crystal & space group & case & method & remark & result \\
\hline
rhombohedral ordered PbZr0.5Ti0.5O3 & No. 160 & P_i, each chemical potential set to the energy per atom of the pure element & HSE06 & a lower state may be missing; the guest may have taken a host atom's site; not checked against measurements & formation energy in the -3 charge state with the Fermi level at the valence band maximum 12.52 eV \\
conversion of Zn(OH)(OSn(OH)3)(H2O)2 into Sn(OH)3(OOH) and Zn(OH)2(H2O)2 by reaction with H2O2 in water & - & 1 M undissociated species in pure water, implicit solvent only & DLPNO-CCSD(T)/CBS//B3LYP-D4 plus ωB97M-V/SMD solvation & checked against only a few measurements & reaction Gibbs energy Δ_rG at 25 °C 19.5 kJ mol⁻¹ \\
RuF4 on the Al-terminated (100) surface of RuAl & - & - & r2SCAN+rVV10//rev-vdW-DF2 & the same calculation in rev-vdW-DF2 missed its lab check on binding energies & Gibbs adsorption energy within the harmonic approximation at 200 °C and 10 Pa -6.99 eV; Gibbs adsorption energy within the harmonic approximation at 300 °C and 10 Pa -6.68 eV; Gibbs adsorption energy within the harmonic approximation at 400 °C and 10 Pa -6.39 eV \\
AlN (wurtzite), In content 8.33% of all cation sites, adjacent basal planes filled in turn by In & - & mechanically free, Al44In4N48 cell, homogeneous polarity inversion along the layered hexagonal pathway & HSE06 on r2SCAN+rVV10 geometries & - & calculated band gap (at the transition state) 4.06 eV \\
OsSi with an amorphous structure & - & melted and then quenched & PBEsol & not fully relaxed; a learned potential made the glass & density 12.8 g/cm³; volume change from the Pm-3m crystal with as many atoms (uncertain by 0.5 points or more) 11.5 % \\
Hf0.5Zr0.5O2 (polar orthorhombic Pca2₁) doped with Gd on 6.25% of the cation sublattice and charge-balanced by vacancies on 1.56% of O sites & - & coherent with the (111) plane of the polar phase at 0% biaxial strain, in its own most stable orientation, one SQS supercell (Hf15Zr15Gd2O63) & r2SCAN+rVV10 & - & Gd effective coordination number 6.4; d_mean(Gd), bond length 2.294 Å; Hf effective coordination number 6.7; d_mean(Hf), bond length 2.132 Å; Zr effective coordination number 6.6; d_mean(Zr), bond length 2.142 Å \\
cubic RuTi & No. 221 & anti-phase boundary on the (110) plane, displacement vector 1/2[1-11] & PBEsol on r2SCAN geometries & the same calculation in r2SCAN missed its lab check & fault energy per unit area 1296 mJ/m² \\
the reaction Al(N(CH3)2)3Br* → Al(N(CH3)2)3* + Br* on Al/Sc-terminated Al3Sc(111) & - & - & harmonic transition-state theory on optB88-vdW//rev-vdW-DF2 & the same calculation in rev-vdW-DF2 missed its lab check on barriers & decadic logarithm of the forward rate coefficient in s⁻¹ at 200 °C 8.2; decadic logarithm of the forward rate coefficient in s⁻¹ at 300 °C 9.3; decadic logarithm of the forward rate coefficient in s⁻¹ at 400 °C 10.1; log10(k_rev/s⁻¹) at 300 °C, per site at unit coverages 5.5 \\
bare Cu(100) & - & ordered monolayer of the carboxylic acid C9H18O2 (R-COOH → RCOO* + ½ H2, R = octyl), 4.51 molecules per nm², 2 per cell & rev-vdW-DF2 & - & number of gauche torsions along the tails, N_g 0 per cell; average number of bonds to the surface 3 per molecule; bond length ⟨r(O_mol–Cu_surf)⟩ 2.10 Å \\
removal of one oxygen atom from an isolated SiF3O molecule to leave SiF3 & - & - & ωB97M-V//ωB97X-D3(BJ) & not checked against measurements & dissociation energy at 0 K 5.01 eV \\
cubic Ta & No. 229 & F_i, at 1 bar F2, assuming no compound formation & RPBE on rescaled r2SCAN geometries & not checked against measurements; beyond the dilute limit, so only a formal value & base-10 logarithm of the solid solubility of fluorine at 100 °C in atoms per matrix atom 9.5; base-10 logarithm of the solid solubility of fluorine at 400 °C in atoms per matrix atom 3.7; base-10 logarithm of the solid solubility of fluorine at 800 °C in atoms per matrix atom 1.1 \\
fluorinated (-111)-oriented slab of monoclinic HfO2 with 18.3 × 10¹⁴ fluorine atoms per cm² & - & reaction Hf(CH3COO)3* + F* → Hf vacancy + HfF(CH3COO)3(g) at a top Hf atom (originally bonded to already come out onto the surface, 6.3 Å from its site, and has 6 F), 1.31 nm² cell of a rebuilt version of the surface & rev-vdW-DF2//r2SCAN+rVV10 & not checked against measurements; includes a rearrangement of the surface; the surface has many rebuilt forms, and lower ones may exist; the surface is metastable, as it has a lower form & etch product desorption energy 3.43 eV \\
4H-SiC(0001), with one H on each top Si atom, after adsorbing 6.1 H per nm² & - & reaction H(g) → H(surface), 0.98 nm² cell & r2SCAN+rVV10 & this method missed its lab check on metals; a rebuilt layer, which a real surface needn't reach; on the hexagonally stacked one of this polytype's two terraces & cumulative average reaction energy up to this coverage, starting from zero -2.14 eV \\
NH2-terminated AlN(0001) with NH3 replacing NH2 on one in four of the top Al atoms & - & Al atom (bonded to O and 2 C, and to N of the surface) of intact adsorbed AlMe2(OiPr), 1.00 nm⁻² coverage & PBEsol ΔSCF on r2SCAN+rVV10 geometries & its lab check passed, but had no case like this; the slab has an unscreened polarization field; the slab's own field lowers the top's lines by roughly 0.55 eV against the substrate's; its calibration, in a metal, may not carry over & E_B(Al 2p3/2) (adsorbate-free surface E_vac = 0, calibrated to one experimental line) 76.63 eV \\
Mo(PF2)2(PF3)3* dissociation into Mo(PF2)2(PF3)2* and PF3* on Mo(110) & - & - & harmonic transition-state theory on rev-vdW-DF2 & this method missed its lab check on barriers; a bond is so stretched that an adsorbate may be little more than its pieces; the barrier may be too low, as DFT didn't follow the whole path & decadic logarithm of the forward rate coefficient in s⁻¹ at 200 °C 10.0; decadic logarithm of the forward rate coefficient in s⁻¹ at 300 °C 10.5; decadic logarithm of the forward rate coefficient in s⁻¹ at 400 °C 10.8 \\
Cu_4 cluster on the clean GaAs(110) surface & - & adsorbed without reacting with the surface & HSE06+D3(BJ)//r2SCAN+rVV10 & the same calculation in r2SCAN+rVV10 missed its lab check; an atom lies within the surface; rests on an intact structure that is metastable against reacting with the surface; the flat form isn't level & energy of the heaped or upright form less the flat-lying form -0.17 eV \\
H-terminated Si(110) (one H per surface Si atom) & - & etch step (*Si)(*SiH)2SiH + H2O(g) → (*SiH)2SiH(OH) + *SiH (H2O breaking the Si-Si back bond), cell area 1.25 nm² & HSE06-D3(BJ)//r2SCAN+rVV10 & r2SCAN+rVV10 missed its lab check on barriers & ΔE‡ relative to the adsorbed reactants 1.47 eV; E_TS (relative to separated reactants) 1.35 eV; reverse activation barrier 1.37 eV; ΔE‡_overall (maximum of E_j − E_i with state j after state i) 1.47 eV \\
monoclinic ZrO2 & - & Te_O, O site in a shell of 4 Zr, mean radius 2.21 Å, charge states +6 and +5 with net moments of 0 μB and 1 μB respectively & DD-r2SCAN & it has rearranged away from the named sites; one charge is never the lowest (negative U); an unsure charge correction; the host also self-traps holes; such values missed their lab check & vertical photoionization energy for hole emission from charge state +6 4.01 eV \\
RuSi & Pm-3m & - & RPBE + defect scattering theory & not checked against measurements; may not be converged with the cell's size & Δρ_0 per at.% excess Ru, Si-vacancy-compensated, dilute limit 16.0 μΩ-cm; Δρ_0 per at.% excess Si, Ru-vacancy-compensated, dilute limit 7.74 μΩ-cm \\
antipolar orthorhombic (Pbca) HfO2 with Ba on 3.12% of the cation sites and compensating vacancies on 1.56% of the O sites & - & clamped to the polar phase's (111) plane at +3% biaxial strain, in its own lowest orientation, one quasi-random Hf31BaO63 cell & r2SCAN+rVV10 & not checked against measurements & minimum pseudocubic lattice parameter 5.085 Å; intermediate pseudocubic lattice constant 5.134 Å; longest pseudocubic lattice constant 5.310 Å \\
TiCl4 on an isolated monolayer of WSe2 & - & molecular adsorption, coverage 0.66 nm⁻² & r2SCAN+rVV10 & not checked against measurements & adsorption energy, negative when adsorption is favourable -0.42 eV \\
gas-phase reaction Al(MeCp)I2 → AlI2 + MeCp & - & - & optB88-vdW//PBE0-D3(BJ) & not checked against measurements & ΔH_298K of reaction 277.0 kJ mol⁻¹ \\
OH-terminated amorphous TiO2 (4.1 OH nm⁻²) & - & reaction O-H* + HfCl4 → O-HfCl3* + HCl at a full inhibitor layer of bis(dimethylamino)dimethylsilane (bound by SiMe2(NMe2)2 + H* → SiC4H12N* + C2H7N; 2.0 per nm²), 1.46 nm² supercell, gas pressure 10 Pa & transition-state theory on r2SCAN+rVV10 & not checked against measurements; from a constrained structure, not a true saddle; one patch of a glass that a learned potential made; the products lie above the transition state; with estimated vibrations & k_B T² d ln k/dT for the reaction from the adsorbed state at 250 °C 0.63 eV; log10 of the prefactor of the reaction from the adsorbed state in s⁻¹ at 250 °C 13.1; log10 of the first-order rate constant for reaction of the adsorbed species, in s⁻¹, at 250 °C 7.1; log10 of the reactive uptake coefficient at 250 °C -0.3 \\
amorphous In-Ga-Zn oxide (In:Ga:Zn = 3:2:1) & - & In atom (bonded to 6 O at 2.08 to 2.46 Å), defect-free, quenched sample 1 & r2SCAN with semicore states & such values missed their lab check, which had only other elements; a learned potential made the glass & ¹¹⁵In nuclear quadrupole coupling constant (C_Q) 282 MHz \\
gaseous POF3⁺ & - & doublet, cation of: phosphoryl fluoride & ωB97X-D3(BJ) & - & zero-point energy correction 0.373 eV; harmonic frequency of the softest vibrational mode 131 1/cm; highest harmonic frequency ω_max 1171 1/cm \\
dissociative electron attachment to gas-phase MnBr2 yielding Br⁻ and MnBr & - & - & PBE0-D3(BJ)//ωB97X-D3(BJ) & not checked against measurements & thermodynamic threshold (T = 0 K) 0.64 eV \\
amorphous form of InGaZnO4 & - & O atom (bonded to 2 In and 1 Ga; to 3 In and 1 Ga without the defect; 2.63 Å from the defect) at an O vacancy holding one H (charge +1; as H on metal; the missing O was bonded to 1 In, 2 Ga and 1 Zn; nearest metals Ga at 1.8 Å, Zn at 2.1 Å, In at 2.3 Å, Ga at 2.3 Å and Ga at 3.4 Å) & LAK on r2SCAN geometries & such values missed their lab check; a learned potential made the glass; the sign means little, as η is near 1 & ¹⁷O quadrupole coupling C_Q (eQV_zz/h) -4.53 MHz \\
reaction Ta(CH3NCH2)(N(CH3)2)* → Ta(N(CH3)2)* + CH3NCH2* on Si-terminated TaSi2(10-12) & - & - & r2SCAN+rVV10//rev-vdW-DF2 & the same calculation in rev-vdW-DF2 missed its lab check; the saddle has no imaginary mode on a rigid slab; the barrier may be too low, as DFT didn't follow the whole path & activation energy (E_a) relative to the adsorbed reactant state 1.35 eV \\
α-cristobalite SiO2(101) surface with 4.9 single silanol groups per nm² & - & band of the antisymmetric Mo-Cl stretch of Cl bonded to Mo (the higher in wavenumber of 2 such; one mode per cell) at the reacting site before the step O-MoCl4* + H2O + H2O → O-MoCl3(OH)* + HCl + H2O (earlier: MoCl5 binds at O-H and loses Cl as HCl), 1.6 nm² surface cell & r2SCAN+rVV10 & - & average bond length for the stretching mode 2.246 Å; Cartesian force constant of the bonded pair projected onto the bond axis 14.7 eV/Å² \\
amorphous SiO2 on amorphous InGaZnO4 & - & mean line of the regular O atoms inside the amorphous SiO2 in a stack & PBEsol on HSE06 geometries & one small model of the interface & standard deviation of the site-resolved initial-state O 1s XPS shifts 0.22 eV \\
HfZrO4 & P-1 & Au on Hf's site, an ordered alloy, in the growth that favours it most, with chemical potentials relative to the elements of 0 eV for Au and -9.21 eV for Hf & r2SCAN with HSE06 band edges & not checked against measurements & formation energy in the +1 charge state with the Fermi level at the valence band maximum 2.22 eV; formation energy in the 0 charge state with the Fermi level at the valence band maximum 3.95 eV; formation energy in the -1 charge state with the Fermi level at the valence band maximum 5.16 eV; formation energy in the -2 charge state with the Fermi level at the valence band maximum 8.45 eV; formation energy in the -3 charge state with the Fermi level at the valence band maximum 11.87 eV; formation energy with the Fermi level at midgap 2.47 eV \\
bare (110)-oriented tungsten surface & - & ordered monolayer of the amine C8H19N (R-NH2 → RNH2*, R = octyl), 3.54 molecules/nm², 1 per cell & BEEF-vdW on rev-vdW-DF2 geometries & this kind of calculation missed its lab check; such changes were mostly too negative & work function change upon coating -2.49 eV \\